Calculations on ScNiBi (space group F4̄3m) (constrained to the YNiBi lattice) with DFT-PBEsol yield a net spin moment of 0.00 μB per atom.